Computed values

crystal & symmetry & method & remark & result \\
\hline
IrIn$_{3}$ & I-4 & r²SCAN & - & atomic volume 20.9 Å3/atom \\
Li3MgCd2Te3Br3 & Pmn21 & r²SCAN & - & calculated energy band gap 1.82 eV \\
AgCu$_{2}$AsS$_{4}$ & I-4 & HSE06+D3 & - & calculated lowest direct bandgap 1.29 eV; calculated electronic band gap E$_{g}$ with SOC included 1.27 eV; mass per unit volume 4.80 g/cc; energy relative to competing phases 29 meV/atom \\
CaTi4Sn3O12 & Pmmn & r²SCAN & with spin-orbit coupling & energy relative to competing phases 92 meV/atom \\
CsSc2ZrTe2 & P4/mmm & r²SCAN & - & modulus of rigidity (G) 29 GPa; E 72 GPa \\
Hf$_{2}$N$_{3}$H$_{2}$(0001) surface & R-3m & rev-vdW-DF2 & - & surface energy per unit area 0.21 J/m² \\
Li$_{2}$MgZr$_{2}$N$_{4}$ & R-3m & r²SCAN & - & E$_{form}$ -1.44 eV/atom \\
Pt2GaGe & Pmn21 & r²SCAN & - & modulus of rigidity (G) 56 GPa; E 149 GPa \\
Sc$_{4}$GeS$_{2}$ & Cmcm & r²SCAN+rVV10 & - & compression modulus 97 GPa \\
Zn$_{4}$WN$_{4}$Te & I-4 & r²SCAN & - & mass per unit volume 7.25 g/cc; energy relative to competing phases 170 meV/atom; E$_{coh}$ 3.81 eV/atom \\
Cu$_{4}$Mg$_{4}$NiO$_{9}$(8 0 1) surface & Cm & r²SCAN & may be polar & surface energy per unit area 1.09 J/m² \\
Zn$_{16}$Ti$_{15}$WO$_{48}$ & R3 & r²SCANh & - & E$_{form}$ -2.63 eV/atom \\